DFT results

1. anti-NiAs-type NbN, under uniaxial strain of +1.5% in the [11-20] direction: PET-OMat-S (machine-learned potential) strain-induced change in total energy 3.207 meV/atom, stress along the uniaxial loading direction (positive for tension) 6.155 GPa
2. WPd3Cu2 (P4/mmm), +2% biaxial strain in the (001) plane: PET-OMAD-S (machine-learned potential) strain-induced change in total energy 5.845 meV/atom, half-trace of the in-plane stress tensor (compression negative) 3.042 GPa
3. ilmenite-type ZnSnO<sub>3</sub>, under uniaxial strain of -0.5% in the [0001] direction: rigid-ion Morse (force field) strain-induced change in total energy 0.176 meV/atom, stress along the uniaxial loading direction (positive for tension) -1.009 GPa
4. CrPt5 (P4/mmm), +0.5% biaxial strain in the (001) plane: PET-OMat-S (machine-learned potential) strain-induced change in total energy 0.572 meV/atom, half-trace of the in-plane stress tensor (compression negative) 1.217 GPa
5. cubic perovskite LaAlO<sub>3</sub>, (001) biaxial strain, ε<sub>∥</sub> = +2%, ε<sub>⊥</sub> = 0: PBEsol+D3(BJ) strain-induced change in total energy 12.66 meV/atom, half-trace of the in-plane stress tensor (compression negative) 9.069 GPa
6. InAl3P2SbAs (Cm), -2% biaxial strain in the (100) plane: PET-MAD-S 1.6+D3(BJ) (machine-learned potential) strain-induced change in total energy 9.060 meV/atom, half-trace of the in-plane stress tensor (compression negative) -3.088 GPa
7. BaV<sub>3</sub>O<sub>8</sub> (C2/m), (001)-plane biaxial strain: +1%: PET-OMat-S (machine-learned potential) strain-induced change in total energy 0.881 meV/atom, half-trace of the in-plane stress tensor (compression negative) 0.856 GPa
8. UCd2O5 (C2/c), +1% biaxial strain in the (001) plane: PET-MAD-S 1.6 (machine-learned potential) strain-induced change in total energy 0.961 meV/atom, half-trace of the in-plane stress tensor (compression negative) 1.099 GPa